{"compound": "fragmentation of adsorbed Ta(CO)4 into Ta(CO)3 and CO adspecies on Si-terminated TaSi2(10-12)", "method": "optB88-vdW//rev-vdW-DF2", "remark": "this method puts whole depositions too far uphill; the surface itself rearranges", "reaction energy (each species adsorbed separately) [eV]": -0.53}
{"compound": "the gas-phase reaction Al(NMe2)3 + H2O → Al(NMe2)2(OH) + HNMe2", "method": "transition-state theory on CCSD(T)//PBE0-D3(BJ)", "remark": "not checked against measurements; the reactants first form a complex; the barrier from the reactants' complex may be much higher", "log10 of the rate per molecule in s⁻¹ under 100 Pa of the co-reactant (300 °C)": 6.6, "log10 of the rate per molecule in s⁻¹ under 100 Pa of the co-reactant (400 °C)": 6.1}
{"compound": "amorphous HfO2 with 6.7 OH/nm²", "system": "H2O adsorbed on a full inhibitor layer of benzenethiol (bound by PhSH + OH* → C6H5S* + H2O; 4.2 per nm²), 1.19 nm² cell", "method": "transition-state theory on r2SCAN+rVV10", "remark": "this method missed its lab check on layers' densities and losses; one patch of a glass that a learned potential made", "Arrhenius activation energy of molecular desorption (250 °C) [eV]": 1.01, "log10 of the prefactor of molecular desorption in s⁻¹ (250 °C)": 16.5, "log10 of the rate constant of molecular desorption in s⁻¹ (150 °C)": 4.4, "log10 of the rate constant of molecular desorption in s⁻¹ (250 °C)": 6.8, "log10 of the rate constant of molecular desorption in s⁻¹ (350 °C)": 8.3, "log10 of the rate constant of molecular desorption in s⁻¹ (450 °C)": 9.4}
{"compound": "amorphous InGaZnO4 quenched at 270 K/ps", "system": "O atom (bonded to 3 In and 1 Ga; 3.29 Å from the defect) at an O vacancy (charge 0; the missing O was bonded to 2 In and 1 Ga; nearest metals Ga at 1.1 Å, In at 2.0 Å, In at 3.0 Å, Zn at 3.2 Å and In at 3.6 Å)", "method": "LAK on r2SCAN geometries", "remark": "such values missed their lab check; a learned potential made the glass; includes a lasting rearrangement of the glass", "quadrupole coupling C_Q of ¹⁷O [MHz]": -2.23}